Simulation summary

Crystal, Symmetry, System, Functional, ⁶⁹Ga quadrupolar coupling constant C_Q [MHz], Spin density integrated over the atom's Voronoi cell [electrons]
wurtzite GaN, P63mc, "Ge on Ga's site next to a vacancy of Ga, charge 0, spin 1, about C1 symmetry, nucleus: Ga with 4 N at 1.92 to 1.95 Å, 1.92 Å from the atom with the most spin, the higher in isotropic coupling's size of 2 such", PBEsol on HSE06 geometries, 10.4, 0.000